Calculated properties

Calculations on Cu4 Nb1 Ti4 W3 (P-1, No. 2) (under an applied pressure of 10 GPa) with r²SCAN yield a volume of 14.1 Å³/atom.

Calculations on H3 Li1 O2 (C2/m, No. 12) (ε$_{biax}$ = +1.5% in the (001) plane, all other strains zero) with PET-OMat-S+D3(BJ) (machine-learned potential) yield an energy relative to the unstrained cell of 1.013 meV/atom and a mean in-plane stress, positive in tension of 1.411 GPa.